Simulation summary

Cu/Cu(111), single adatom at an A-type step | transition-state theory on PBEsol with r2SCAN+rVV10's prefactor (remark: the same calculation in r2SCAN+rVV10 missed its lab check on barriers; only a scale, as the barrier is under 3 kT) | rate per path of hopping on the terrace (25 °C): 1.6e+11 s⁻¹ | rate per path of hopping on the terrace (100 °C): 2.7e+11 s⁻¹ | rate per path of hopping on the terrace (250 °C): 4.7e+11 s⁻¹ | rate per path of hopping on the terrace (400 °C): 6.5e+11 s⁻¹
single Rh adatom at an A-type step on Rh(111) with Ge in every other edge site | transition-state theory on r2SCAN+rVV10 with PBEsol's prefactor (remark: this method missed its lab check on barriers; the adatom is metastable, as it's lower once it enters or rearranges the surface; the slab's magnetism may be an artefact; the added element's arrangement is assumed; only a scale, as the barrier is under 3 kT) | rate per path of hopping on the terrace (250 °C): 1.9e+11 s⁻¹ | rate per path of hopping on the terrace (400 °C): 3.1e+11 s⁻¹